DFT results

r2SCAN meta-GGA gives H4SnNBr3 (space group R3) (remark: without LO-TO splitting) a highest zone-center phonon frequency of 3416 cm⁻¹.

MACE-MPA-0 (machine-learned potential) predicts that tetragonal InSn3 (space group I4/mmm) (remark: without LO-TO splitting) has a highest zone-center phonon frequency of 96 cm⁻¹.

optB88-vdW predicts that orthorhombic Ge4SiSn (space group Imm2) (at 3 GPa) (remark: without LO-TO splitting) has a highest zone-center phonon frequency of 367 cm⁻¹.

rev-vdW-DF2 gives LiSnAs (space group R-3m) (remark: without LO-TO splitting) a highest zone-center phonon frequency of 333 cm⁻¹.

MACE-MPA-0 (machine-learned potential) gives monoclinic Li2STe3Tl2 (space group C2) (-0.5% biaxial strain in the (001) plane) (remark: without LO-TO splitting) a highest zone-center phonon frequency of 346 cm⁻¹.

MACE-MPA-0 (machine-learned potential) gives rhombohedral NY2 (space group R-3m) (remark: without LO-TO splitting) a highest zone-center phonon frequency of 348 cm⁻¹.

r2SCAN meta-GGA gives orthorhombic B4Ca2Co4NO (space group Cmmm) (-1.2% uniaxial strain along [100]) (remark: without LO-TO splitting) a highest zone-center phonon frequency of 1154 cm⁻¹.

r2SCAN meta-GGA predicts that monoclinic Br6PRb (space group C2/m) (+1.5% biaxial strain in the (001) plane) (remark: without LO-TO splitting) has a highest zone-center phonon frequency of 346 cm⁻¹.